r²SCAN run on O vacancy with added NH near the a-SiO2/a-InGaZnO4 interface, 0.7 Å into the amorphous InGaZnO4 from interface 2 (remark: one site in one model; shallow levels aren't counted) finished: stable defect charge at EF − EV = 0, with EV that of a-InGaZnO4 = 2 e, thermodynamically stable charge state for EF at the a-InGaZnO4 CBM = 0.00 e
HSE06 run on O vacancy holding one H in amorphous In-Sn oxide (In:Sn = 9:1) (remark: a learned potential made the glass; not checked against measurements; in r2SCAN it would probably ionise first at most sites) finished: site-to-site standard deviation of the minimum single-hop barrier from metal-bound H to a hydroxyl, q = +1 = 0.24 eV, SD over sites of the lowest one-hop barrier, H moving among the metal atoms, q = +1 = 0.69 eV